Computed values

## I-42d ZnSnP2 (100)/P-4m2 InGaAs2 (001) [zincblende (100)] interface
r2SCAN+rVV10 results
shortest cross-interface distance d_min: 2.39 Å

## 1T-TaS2/single-layer ZrSe2
r2SCAN+rVV10 with HSE06 band edges results
remark: this method failed a lab check: a barrier's change between two contacts, against spectra
n-type Schottky barrier: 0.373 eV
p-type Schottky barrier: 0.67 eV

## P4/mbm Nb3Si2 (100) on Pbca PdS2 (001)
r2SCAN+rVV10 with HSE06 band edges results
remark: this method failed a lab check: a barrier's change between two metals on one substrate
n-type Schottky barrier: 0.50 eV
p-type Schottky barrier: 0.41 eV

## Pnma CaSc2O4 (001)/Fm-3m SnTe (100) interface
r2SCAN+rVV10 results
work of interfacial separation: 0.71 J/m²
shortest film–substrate distance: 2.15 Å
interface dipole potential step ΔV: -0.56 eV

## F-43m CuI (110) on top of F-43m ZnTe (110)
r2SCAN+rVV10 results
remark: not checked against measurements
valence band lineup (CuI measured from ZnTe): 0.43 eV
conduction band lineup (CuI measured from ZnTe): 0.38 eV

## bilayer with GaTe on top of ZrS3
r2SCAN+rVV10 with HSE06 band edges results
remark: this method failed a lab check: barrier for holes
valence band lineup (ZrS3 measured from GaTe): -0.910 eV

## Cr (110)/single-layer PtS2
r2SCAN+rVV10 results
W_ad (unrelaxed): 2.621 J/m²
vertical separation d_z at the interface: 1.991 Å
work function Φ of the contact: 4.936 eV
vacuum level change (sheet-covered minus bare surface): 0.491 eV

## Si (111) with a Mo5Si3 overlayer, with B segregated at the interface
r2SCAN with HSE06 band edges results
remark: this method failed its lab check
n-type Schottky barrier: 0.62 eV
p-type Schottky barrier: 0.50 eV

## Au(111) on YPO4(100) (zircon structure)
r2SCAN+rVV10 with HSE06 band edges results
n-type Schottky barrier: 4.15 eV

## Pm-3m Ti3AlN(110) on P21/c SrBiO3(010)
r2SCAN+rVV10 results
shortest film–substrate distance: 1.90 Å
interface dipole potential step ΔV: -0.57 eV

## Pt5Ga3 on 4H-SiC(0001)
r2SCAN results
interfacial energy per unit area (γ_int): 0.86 J/m²

## C2/m TaSb2 (10-1)/P6_3/mmc MoS2 (0001) interface
r2SCAN+rVV10 results
shortest film–substrate distance: 3.19 Å
interface dipole potential step ΔV: -0.19 eV

## Fm-3m Pt (100)/I4_1/amd ScVO4 (101) interface
r2SCAN+rVV10 results
shortest film–substrate distance: 2.15 Å
interface dipole potential step ΔV: 1.46 eV

## SrZr0.25Sn0.75O3–BaTiO3 heterointerface, pseudomorphic on BaTiO3(001)
a dielectric-dependent hybrid + spin-orbit coupling results
remark: this method failed a lab check: barrier for electrons
conduction band lineup (BaTiO3 measured from SrZr0.25Sn0.75O3): -1.397 eV

## W in place of Ti at the interface of C49-TiSi2(010) on Si(001), 1.69×10¹⁴ per cm²
HSE06 results
remark: an idealized interface; the same calculation in r2SCAN failed its lab check
Schottky barrier height change for electrons relative to the clean interface: -0.04 eV

## F-43m CdSe (110) on top of I-42d AgAlTe2 (110), coincidence cell 3
HSE06 results
remark: this method missed its lab check
valence band lineup (CdSe measured from AgAlTe2): -0.80 eV
conduction band lineup (CdSe measured from AgAlTe2): -1.37 eV